{"compound": "BaTeO3", "space_group": "No. 161", "method": "DFT (r2SCAN)", "maximum thickness-extensional electromechanical coupling k_t² [%]": 7.8, "largest d33 over all crystal orientations [pC/N]": 27.5, "piezoelectric coefficient e33 along the direction of its maximum [C/m2]": 0.85, "largest transverse piezoelectric stress coefficient e31,f of a film clamped in plane [C/m2]": 1.22, "g33,max [mV m/N]": 172.3, "(e31,f²/ε)_max [GPa]": 11.7}
{"compound": "Na2CaMg3Al2S8", "space_group": "No. 1", "method": "DFT (r2SCAN)", "maximum thickness-extensional electromechanical coupling k_t² [%]": 15.6, "largest d33 over all crystal orientations [pC/N]": 33.6, "piezoelectric coefficient e33 along the direction of its maximum [C/m2]": 0.79, "largest transverse piezoelectric stress coefficient e31,f of a film clamped in plane [C/m2]": 0.96, "g33,max [mV m/N]": 346.2, "(e31,f²/ε)_max [GPa]": 12.6}
{"compound": "rhombohedral perovskite KNbO3", "method": "DFT (r2SCAN)", "maximum thickness-extensional electromechanical coupling k_t² [%]": 56.2, "piezoelectric coefficient e33 along the direction of its maximum [C/m2]": 7.37, "largest transverse piezoelectric stress coefficient e31,f of a film clamped in plane [C/m2]": 14.82, "g33,max [mV m/N]": 114.0, "(e31,f²/ε)_max [GPa]": 135.8, "hydrostatic piezoelectric coefficient dh [pC/N]": 21.5}
{"compound": "TiSnF6", "space_group": "No. 1", "method": "DFT (r2SCAN)", "maximum thickness-extensional electromechanical coupling k_t² [%]": 62.9, "piezoelectric coefficient e33 along the direction of its maximum [C/m2]": 1.99}
{"compound": "Na5LiAl2F12", "space_group": "No. 146", "method": "DFT (r2SCAN)", "maximum thickness-extensional electromechanical coupling k_t² [%]": 18.7, "largest d33 over all crystal orientations [pC/N]": 26.3, "piezoelectric coefficient e33 along the direction of its maximum [C/m2]": 1.43, "largest transverse piezoelectric stress coefficient e31,f of a film clamped in plane [C/m2]": 0.77, "g33,max [mV m/N]": 163.1, "(e31,f²/ε)_max [GPa]": 3.9}
{"compound": "LiVO3", "space_group": "No. 161", "method": "DFT (r2SCAN)", "maximum thickness-extensional electromechanical coupling k_t² [%]": 38.9, "largest d33 over all crystal orientations [pC/N]": 92.2, "piezoelectric coefficient e33 along the direction of its maximum [C/m2]": 3.74, "largest transverse piezoelectric stress coefficient e31,f of a film clamped in plane [C/m2]": 6.16, "g33,max [mV m/N]": 166.0, "(e31,f²/ε)_max [GPa]": 77.6}
{"compound": "Ba2MoO5", "space_group": "No. 99", "method": "DFT (r2SCAN)", "maximum thickness-extensional electromechanical coupling k_t² [%]": 31.8, "largest d33 over all crystal orientations [pC/N]": 29.4, "piezoelectric coefficient e33 along the direction of its maximum [C/m2]": 3.01, "largest transverse piezoelectric stress coefficient e31,f of a film clamped in plane [C/m2]": 0.67, "g33,max [mV m/N]": 141.4, "hydrostatic piezoelectric coefficient dh [pC/N]": 32.0}
{"compound": "LiHoMgWN4", "space_group": "No. 14", "method": "a symmetry test for piezoelectricity", "maximum thickness-extensional electromechanical coupling k_t² [%]": 0.0, "largest d33 over all crystal orientations [pC/N]": 0.0, "magnitude of the longitudinal piezoelectric coefficient d33 along c [pC/N]": 0.0, "piezoelectric coefficient e33 along the direction of its maximum [C/m2]": 0.00, "largest transverse piezoelectric stress coefficient e31,f of a film clamped in plane [C/m2]": 0.00, "g33,max [mV m/N]": 0.0}